Q: What does GGA-PBEsol give for Zr3V3SiAs2 (space group P-62m)?
A: The total magnetic moment per atom is 0.33 μB/atom.

Task: estimate the r²SCAN+D3(BJ)+SOC result for Mg₂VI₆ (space group P-31m, trigonal).
Answer: total magnetic moment per atom 0.33 μB/atom